First-principles data

| Formula | Space group | Method | Basal-plane resistivity scaling figure of merit (ρ0λ) [10⁻¹⁶ Ω m²] | ρλ along the c-axis [10⁻¹⁶ Ω m²] |
|---|---|---|---|---|
| D022-TiGa3 | I4/mmm | DFT (PBEsol) | 13.78 | 15.18 |